Computed values

PW91 run on rhombohedral ordered K₀.₅Li₀.₅TaO₃ (R3), tungsten substituting for tantalum (site 2 of 2), 1 out of 8 (remark: doubtful) finished: net spin moment of the cell = 0.333 μB, largest spin moment on one atom = 0.144 μB
revPBE run on KTaO3 (Pm-3m), neutral O vacancy, 40-atom cell (remark: doubtful: the moment doesn't fit the electron count, so bands are partly filled on this k-mesh) finished: net spin moment of the cell = 1.231 μB, largest spin moment on one atom = 0.174 μB
r²SCAN run on orthorhombic Ti₂PbSrO₆ (Pmm2), nitrogen substituting for oxygen (site 2 of 4), 8.33% N substitution finished: net spin moment of the cell = 1 μB
WC run on tetragonal Sc₄YN₅ (I4/m), neutral yttrium vacancy, periodic cell with 40 atoms (remark: doubtful) finished: net spin moment of the cell = 0.086 μB, largest spin moment on one atom = 0.022 μB
PBE+D3(BJ) run on monoclinic ordered MoSe₀.₇₅S₁.₂₅ (Cm), scandium substituting for molybdenum (site 2 of 4), 12.5% Sc substitution (remark: doubtful: the moment doesn't fit the electron count, so bands are partly filled on this k-mesh) finished: net spin moment of the cell = 2.053 μB, largest spin moment on one atom = 0.378 μB
PBE0 run on monoclinic ordered Mg₀.₂₅Zn₀.₇₅O (Pm), nickel substituting for zinc (site 2 of 6), 1 out of 12 finished: net spin moment of the cell = 2 μB, largest spin moment on one atom = 1.733 μB
PBE run on trigonal ZnCdMgTe₃ (P3m1), boron substituting for zinc, 1 out of 4 (remark: doubtful: the moment doesn't fit the electron count, so bands are partly filled on this k-mesh) finished: net spin moment of the cell = 0.556 μB, largest spin moment on one atom = 0.122 μB
PBEsol run on zinc-blende ZnS (F-43m), neutral Zn vacancy, 32-atom cell (remark: doubtful: the moment doesn't fit the electron count, so bands are partly filled on this k-mesh) finished: net spin moment of the cell = 0.880 μB, largest spin moment on one atom = 0.075 μB
r2SCAN+D3(BJ) run on hexagonal titanium orthosilicate (P6̄m2), aluminum substituting for silicon, 1 out of 6 (remark: doubtful) finished: net spin moment of the cell = 1 μB
r²SCAN run on Cd5ZnSe6 (R3), neutral Cd vacancy (site 3 of 3), 24-atom cell (remark: doubtful: the moment doesn't fit the electron count, so bands are partly filled on this k-mesh) finished: net spin moment of the cell = 1.482 μB, largest spin moment on one atom = 0.201 μB
LAK run on Ge7Si5 (P3m1), Bi substituting for Si (site 4 of 5), 1 in 15 (remark: doubtful) finished: net spin moment of the cell = 0.370 μB, largest spin moment on one atom = 0.037 μB
PBEsol run on trigonal ordered Mg₀.₅Zn₀.₅O (P3m1), nickel substituting for zinc, 1 out of 9 finished: net spin moment of the cell = 2.018 μB, largest spin moment on one atom = 1.522 μB
PBE run on rhombohedral sodium bismuth sulfide (R3̄m), neutral sodium vacancy, periodic cell with 28 atoms (remark: doubtful) finished: net spin moment of the cell = 0.430 μB, largest spin moment on one atom = 0.020 μB
RPBE run on monoclinic Al₂GaN₃ (Cm), mercury substituting for gallium (site 2 of 2), 1 out of 6 finished: net spin moment of the cell = 1 μB, largest spin moment on one atom = 0.146 μB
PBE run on tetragonal barium titanium oxide (P4mm), neutral titanium on the barium site, periodic cell with 40 atoms (remark: doubtful: the moment doesn't fit the electron count, so bands are partly filled on this k-mesh) finished: net spin moment of the cell = 0.919 μB, largest spin moment on one atom = 0.690 μB
RPBE run on orthorhombic strontium bromide (Pnma), neutral bromine on the strontium site, periodic cell with 24 atoms finished: net spin moment of the cell = 1 μB, largest spin moment on one atom = 0.320 μB
PBEsol run on tetragonal scheelite BiVO4 (I41/a), Cl substituting for O, 12.5% Cl finished: net spin moment of the cell = 1 μB
LDA run on trigonal ordered InTe₀.₂₅Se₀.₅S₀.₂₅ (P3m1), bismuth substituting for sulfur, 1 out of 4 (remark: doubtful) finished: net spin moment of the cell = 0.010 μB, largest spin moment on one atom = 0.000 μB
PBE run on ZrO2 (C2/m), Y substituting for Zr (site 2 of 2), 8.33% Y finished: net spin moment of the cell = 1.003 μB, largest spin moment on one atom = 0.396 μB
PBE run on tetragonal BTaO₄ (I4₁/amd), silicon substituting for boron, 1 out of 6 (remark: doubtful) finished: net spin moment of the cell = 0.074 μB, largest spin moment on one atom = 0.045 μB
r2SCAN+rVV10 run on hexagonal boron nitride (P6̄m2), carbon substituting for nitrogen (site 1 of 2), 7.14% C substitution finished: net spin moment of the cell = 1 μB, largest spin moment on one atom = 0.312 μB
PBE+D3(BJ) run on trigonal ordered In₀.₅Ga₀.₅S₀.₂₅Se₀.₇₅ (P3m1), neutral gallium vacancy (next to 1 Ga and 3 Se), periodic cell with 32 atoms (remark: doubtful: the moment doesn't fit the electron count, so bands are partly filled on this k-mesh) finished: net spin moment of the cell = 0.594 μB, largest spin moment on one atom = 0.084 μB
PBEsol+D3(BJ) run on orthorhombic ordered Cd₀.₅Hg₀.₅Se₀.₅Te₀.₅ (Pmm2), neutral tellurium on the mercury site, periodic cell with 32 atoms (remark: doubtful: the moment doesn't fit the electron count, so bands are partly filled on this k-mesh) finished: net spin moment of the cell = 1.899 μB, largest spin moment on one atom = 0.510 μB
r²SCAN run on hexagonal ordered Sc₀.₆₂₅Al₀.₃₇₅N (P6̄m2), neutral nitrogen vacancy (site 2 of 5), periodic cell with 48 atoms (remark: doubtful: the moment doesn't fit the electron count, so bands are partly filled on this k-mesh) finished: net spin moment of the cell = 0.500 μB, largest spin moment on one atom = 0.056 μB
PBE run on cubic tungstic oxide, neutral interstitial copper, periodic cell with 32 atoms (remark: doubtful) finished: net spin moment of the cell = 0.003 μB, largest spin moment on one atom = 0.001 μB
PBEsol run on rhombohedral ordered Na₀.₅Li₀.₅Ta₀.₅Nb₀.₅O₃ (R3), neutral sodium vacancy, periodic cell with 40 atoms finished: net spin moment of the cell = 0.985 μB, largest spin moment on one atom = 0.069 μB
PBEsol run on stannite copper zinc tin sulfide, neutral zinc on the tin site, periodic cell with 32 atoms (remark: doubtful) finished: net spin moment of the cell = 0.000 μB
LDA run on Sn2S3Se (P3m1), As substituting for S (site 3 of 3), 1 in 12 (remark: doubtful) finished: net spin moment of the cell = 0.008 μB, largest spin moment on one atom = 0.001 μB
rSCAN run on diamond (carbon), substitutional fluorine, 1 out of 32 finished: net spin moment of the cell = 1 μB, largest spin moment on one atom = 0.121 μB
mBJ run on rhombohedral potassium chromium disulfide (R3̄m), strontium substituting for potassium, 25% Sr substitution (remark: doubtful: the moment doesn't fit the electron count, so bands are partly filled on this k-mesh) finished: net spin moment of the cell = 11.64 μB, largest spin moment on one atom = 3.034 μB
PBEsol run on orthorhombic digold trioxide (Fdd2), nitrogen substituting for oxygen (2-fold site), 1 out of 18 finished: net spin moment of the cell = 1 μB
r²SCAN run on monoclinic In₃Sc₄N₇ (C2/m), neutral indium vacancy (site 2 of 2), periodic cell with 42 atoms (remark: doubtful: the moment doesn't fit the electron count, so bands are partly filled on this k-mesh) finished: net spin moment of the cell = 2.374 μB, largest spin moment on one atom = 0.281 μB